First-principles data

As$_{4}$PSe$_{3}$Y$_{8}$ (space group R$\bar{3}$m), neutral missing Se atom, 32 atoms/cell by DFT (r2SCAN) → average outward breathing displacement of the defect's nearest neighbours -0.021 Å, maximum change in position of a host atom 0.040 Å
Fe$_{2}$MnTi$_{3}$ (space group P4/mmm), neutral Fe-on-Mn antisite defect, 24 atoms/cell by DFT (PBEsol) → average outward breathing displacement of the defect's nearest neighbours -0.001 Å, maximum change in position of a host atom 0.006 Å
Cd4HgSeTe4 (space group Cm), neutral Hg-on-Cd antisite (next to 4 Te), 30-atom cell by DFT (r2SCAN) → average outward breathing displacement of the defect's nearest neighbours 0.008 Å, maximum change in position of a host atom 0.021 Å
CGe$_{7}$Si$_{4}$ (space group Cm), neutral Ge-on-Si antisite defect (site 4 of 4), 36 atoms/cell by DFT (r2SCAN) → average outward breathing displacement of the defect's nearest neighbours 0.037 Å, maximum change in position of a host atom 0.042 Å
Ca$_{2}$Ga$_{3}$HfPt$_{4}$ (space group P$\bar{4}$m2), neutral missing Pt atom (site 2 of 3), 30 atoms/cell by DFT (r2SCAN) → average outward breathing displacement of the defect's nearest neighbours -0.165 Å, maximum change in position of a host atom 0.169 Å
Al$_{3}$AsP$_{2}$ (space group P3m1), neutral Al-on-P antisite defect (site 1 of 2), 24 atoms/cell by DFT (r2SCAN) → average outward breathing displacement of the defect's nearest neighbours 0.161 Å, maximum change in position of a host atom 0.195 Å
As$_{4}$Ga$_{3}$In$_{4}$P$_{3}$ (space group Cm), neutral Ga-on-As antisite defect (site 1 of 4), 42 atoms/cell by DFT (r2SCAN) → average outward breathing displacement of the defect's nearest neighbours -0.026 Å, maximum change in position of a host atom 0.082 Å
CaIn$_{5}$O$_{8}$ (space group F$\bar{4}$3m), neutral missing O atom (next to 1 Ca and 3 In), 56 atoms/cell by DFT (r2SCAN) → average outward breathing displacement of the defect's nearest neighbours -0.080 Å, maximum change in position of a host atom 0.090 Å
WRuIr2O8 (space group Cmm2), neutral Ir vacancy (site 2 of 2), 24-atom cell by DFT (r2SCAN) → average outward breathing displacement of the defect's nearest neighbours 0.144 Å, maximum change in position of a host atom 0.270 Å
Cu$_{2}$Mg (space group P6$_{3}$/mmc), neutral missing Mg atom, 36 atoms/cell by DFT (r2SCAN) → average outward breathing displacement of the defect's nearest neighbours -0.025 Å, maximum change in position of a host atom 0.205 Å
CsCuBr3 (space group C2221), neutral Cs vacancy (18-fold site), 40-atom cell by DFT (r2SCAN) → average outward breathing displacement of the defect's nearest neighbours 0.010 Å, maximum change in position of a host atom 0.081 Å
Al$_{2}$In$_{3}$P$_{4}$Sb (space group Cm), neutral missing In atom (site 3 of 3), 30 atoms/cell by DFT (r2SCAN) → average outward breathing displacement of the defect's nearest neighbours -0.150 Å, maximum change in position of a host atom 0.233 Å
Cd$_{2}$HgS$_{5}$Zn$_{2}$ (space group Cm), neutral missing Cd atom (site 2 of 2), 30 atoms/cell by DFT (r2SCAN) → average outward breathing displacement of the defect's nearest neighbours -0.146 Å, maximum change in position of a host atom 0.229 Å
Co$_{2}$Rh$_{9}$Zn (space group P4/mmm), neutral missing Co atom, 48 atoms/cell by DFT (r2SCAN) → average outward breathing displacement of the defect's nearest neighbours -0.016 Å, maximum change in position of a host atom 0.032 Å
InLa$_{14}$Sn (space group P4/mmm), neutral missing La atom (site 2 of 5), 32 atoms/cell by DFT (r2SCAN) → average outward breathing displacement of the defect's nearest neighbours -0.029 Å, maximum change in position of a host atom 0.249 Å
Mg$_{2}$S$_{4}$TeZn$_{3}$ (space group Cm), neutral missing Mg atom (3-fold site), 30 atoms/cell by DFT (r2SCAN) → average outward breathing displacement of the defect's nearest neighbours -0.114 Å, maximum change in position of a host atom 0.301 Å
Al$_{5}$As$_{3}$BN$_{3}$ (space group P3m1), neutral missing N atom (site 1 of 3), 48 atoms/cell by DFT (r2SCAN) → average outward breathing displacement of the defect's nearest neighbours -0.103 Å, maximum change in position of a host atom 0.608 Å
C$_{2}$Hf$_{3}$N$_{3}$Ti$_{2}$ (space group R$\bar{3}$m), neutral missing Hf atom (next to 6 N), 40 atoms/cell by DFT (r2SCAN) → average outward breathing displacement of the defect's nearest neighbours 0.097 Å, maximum change in position of a host atom 0.108 Å
Pt2Se3Te (space group P2/m), neutral Te vacancy, 24-atom cell by r²SCAN+rVV10 → average outward breathing displacement of the defect's nearest neighbours 0.029 Å, maximum change in position of a host atom 0.076 Å
HfNi$_{9}$Si$_{2}$ (space group P4/mmm), neutral Hf-on-Si antisite defect, 48 atoms/cell by DFT (r2SCAN) → average outward breathing displacement of the defect's nearest neighbours 0.091 Å, maximum change in position of a host atom 0.124 Å
AlAsInSb (space group R3m), neutral missing Al atom, 28 atoms/cell by DFT (r2SCAN) → average outward breathing displacement of the defect's nearest neighbours -0.272 Å, maximum change in position of a host atom 0.295 Å
VFePtPd (space group I-4m2), neutral Fe-on-Pd antisite, 32-atom cell by DFT (r2SCAN) (remark: doubtful) → average outward breathing displacement of the defect's nearest neighbours -0.023 Å, maximum change in position of a host atom 0.074 Å
Hf$_{3}$PdSb$_{2}$Zr$_{3}$ (space group P31m), neutral Pd-on-Zr antisite defect, 27 atoms/cell by DFT (r2SCAN) → average outward breathing displacement of the defect's nearest neighbours -0.015 Å, maximum change in position of a host atom 0.101 Å
La2Ni3IrSn4 (space group P-4m2), neutral La vacancy, 30-atom cell by DFT (r2SCAN) → average outward breathing displacement of the defect's nearest neighbours -0.031 Å, maximum change in position of a host atom 0.236 Å
Co$_{4}$PtTi (space group F$\bar{4}$3m), neutral missing Co atom, 24 atoms/cell by DFT (r2SCAN) (remark: doubtful) → average outward breathing displacement of the defect's nearest neighbours -0.108 Å, maximum change in position of a host atom 0.124 Å
Cd$_{5}$Se$_{3}$Te$_{3}$Zn (space group P3m1), neutral Se-on-Te antisite defect (site 1 of 3), 36 atoms/cell by hybrid DFT (HSE06) → average outward breathing displacement of the defect's nearest neighbours -0.136 Å, maximum change in position of a host atom 0.137 Å
AuIn$_{2}$Ti (space group P4/mmm), neutral missing Au atom, 32 atoms/cell by DFT (r2SCAN) → average outward breathing displacement of the defect's nearest neighbours -0.033 Å, maximum change in position of a host atom 0.078 Å
Li2CaHfF8 (space group I-4), neutral F vacancy (next to 1 Li), 24-atom cell by hybrid DFT (HSE06) (remark: doubtful: the result may have an error that comes from the set-up or the analysis) → average outward breathing displacement of the defect's nearest neighbours 0.078 Å
CaCuLaSSe$_{2}$ (space group Cmcm), neutral missing La atom, 36 atoms/cell by DFT (r2SCAN) → average outward breathing displacement of the defect's nearest neighbours 0.024 Å, maximum change in position of a host atom 0.155 Å
PdSi$_{2}$Ti$_{2}$ (space group P4/mbm), neutral Si-on-Pd antisite defect, 30 atoms/cell by DFT (r2SCAN) → average outward breathing displacement of the defect's nearest neighbours 0.054 Å, maximum change in position of a host atom 0.105 Å
La2SnGe2 (space group P4/mbm), neutral Sn vacancy, 30-atom cell by DFT (r2SCAN) → average outward breathing displacement of the defect's nearest neighbours -0.026 Å, maximum change in position of a host atom 0.083 Å
InY$_{2}$Zn (space group Fm$\bar{3}$m), neutral missing Y atom, 32 atoms/cell by DFT (r2SCAN) → average outward breathing displacement of the defect's nearest neighbours -0.061 Å, maximum change in position of a host atom 0.091 Å